Q: What does r²SCAN+rVV10 give for Ba2AuO3 (#12)?
A: The volume is 18.4 Å³/atom.

Task: estimate the HSE06 with spin-orbit coupling where it matters, averaged at 300 K, over all directions result for BeGa4P4Se (#31) (carriers: holes).
Answer: mean hole mass in HSE06 0.38 mₑ

Task: estimate the HSE06 result for PbMgTeO6 (#163).
Answer: calculated band gap 1.67 eV

Q: What does a learned potential, on slabs that it relaxed and DFT didn't give for La3O (I4/mmm)?
A: The mean surface energy of the equilibrium shape, from slabs that a learned potential relaxed and DFT didn't is 0.93 J/m², the share of the equilibrium shape on its main form of face, from slabs that a learned potential relaxed and DFT didn't is 26 %, the flatness of the equilibrium shape, from slabs that a learned potential relaxed and DFT didn't is 1.12, the elongation of the equilibrium shape, from slabs that a learned potential relaxed and DFT didn't is 1 and the sphericity of the equilibrium shape, from slabs that a learned potential relaxed and DFT didn't is 0.94.

Task: estimate the r²SCAN result for NaCu3O4 (#47).
Answer: bulk modulus 110 GPa

Task: estimate the r²SCAN result for La4O4TeSe (#123).
Answer: net magnetic moment 0.00 μB/atom

Task: estimate the an optimally tuned hybrid (PBE-based, with a spin-orbit correction) result for MgBe3Po2Te2 (#156).
Answer: calculated excess of the least direct gap over the band gap, by the optimally tuned hybrid 0.51 eV

Task: estimate the r²SCAN result for GaAlO2 (R-3m).
Answer: bulk modulus 177 GPa

Q: What does r²SCAN give for Ru4B3 (#186)?
A: The bulk modulus is 317 GPa.

Task: estimate the r²SCAN result for HfTi2Os (#225).
Answer: shear modulus 42 GPa and Young's modulus 115 GPa

Q: What does HSE06 give for BaCaZr2O6 (Pmn21)?
A: The calculated least direct gap is 5.33 eV and the calculated band gap with spin-orbit coupling is 5.31 eV.

Task: estimate the r²SCAN result for NaLi4CuSb2 (#9).
Answer: net magnetic moment 0.00 μB/atom

Q: What does r²SCAN give for OsPTe (#14)?
A: The volume is 18.8 Å³/atom.

Q: What does r²SCAN+U give for the MgNi7Si4O16(10-14) surface (#166)?
A: The ionization energy is 6.97 eV.

Task: estimate the r²SCAN result for barium tetragermanate-type BaSi4O9 (#150).
Answer: formation energy -3.08 eV/atom

Q: What does r²SCAN give for KCuS (#62)?
A: The formation energy is -0.87 eV/atom.